| Formula | Space group | System | Theory | Remark | Result |
|---|---|---|---|---|---|
| bare Cu(111) | - | reaction benzotriazole → C6H4N3* + H* (by N-H scission), 0.88 nm² cell | rev-vdW-DF2//r2SCAN+rVV10 | r2SCAN+rVV10 missed its lab check on barriers | E<sub>a</sub> from the adsorbed state 0.82 eV; transition-state energy relative to the separated reactants 0.03 eV |
| CaF2-type platinum dialuminide | - | - | rev-vdW-DF2 | - | nearest-neighbour Al-Al distance 2.964 Å; minimum Al-Pt distance 2.567 Å |
| (0001)-oriented Ru surface carrying 25% of a monolayer of O in hcp hollows with 2×2 ordering | - | reaction Ru(EtCp)2 → C14H17Ru* + H* (dissociative adsorption), surface cell area 1.01 nm² | RPBE//r2SCAN+rVV10 | not checked against measurements | adsorption energy before reaction (negative if bound) 0.53 eV; E(product) − E(separated reactants) 1.52 eV; energy of the product at the best site found, relative to the separated reactants 1.74 eV |
| polar orthorhombic (Pca21) Hf0.5Zr0.5O2 with uncompensated vacancies on 1.56% of the O sites | - | (001) film at 0% biaxial strain, one quasi-random Hf16Zr16O63 cell, single domain, axis 1 the long one and 3 along the polarization as counted from fluorite | DFT (PBEsol) | not checked against measurements | substrate-clamped piezoelectric constant d<sub>33</sub>,f in the out-of-plane direction -4.49 pm/V |
| Ca2Ag7 | Cmcm | r2SCAN structure, axes b < a < c | r2SCAN with spin–orbit coupling | - | v<sub>F</sub> (Fermi-surface average) 7.37 ×10⁵ m/s |
| •O=Al2 center near the interface of a-Al<sub>2</sub>O<sub>3</sub> with single-layer MoS<sub>2</sub> | - | z = 1.8 Å into amorphous Al<sub>2</sub>O<sub>3</sub>, with z = 0 at interface 1 | HSE06+D3(BJ) | one site in one model; shallow levels aren't counted | equilibrium charge state at E<sub>F</sub> = E<sub>VBM</sub> of monolayer MoS<sub>2</sub> 0.00 e; charge state with the lowest formation energy for E<sub>F</sub> at the CBM of ML MoS<sub>2</sub> -1 e |
| amorphous HfO2 with 6.7 OH per nm² | - | C atom (in C3H9Si; bonded to 3 H and Si; one of 3 alike) of the adsorbed product of the step O-H* + SiMe3(NMe2) → O-SiMe3* + HNMe2, coverage 0.84 per nm² | r2SCAN ΔSCF on r2SCAN+rVV10 geometries | not checked against measurements; one small patch, and a learned potential made the glass; the product may have lower forms | C 1s core-level shift (CLS) from the C site with 3 H and one Si as nearest neighbors in an isolated DMATMS molecule -1.19 eV; initial-state shift ΔE<sub>init</sub>(C 1s) relative to C bonded to 3 H and Si in a free Me3SiNMe2 molecule -0.13 eV; final-state (relaxation) part of the C 1s binding-energy shift vs C bound to 3 H and one Si in gaseous (dimethylamino)trimethylsilane -1.06 eV |
| vacancy-compensated Y-doped Pca2₁ Hf<sub>0.5</sub>Zr<sub>0.5</sub>O<sub>2</sub>, Y on 6.25% of cation sites and vacancies on 1.56% of O sites | - | (111) layer biaxially strained by 0%, one Hf<sub>15</sub>Zr<sub>15</sub>Y<sub>2</sub>O<sub>63</sub> quasirandom cell, no configurational averaging | r2SCAN+rVV10 | - | effective coordination number of O 3.4; average length of bonds to O 2.141 Å |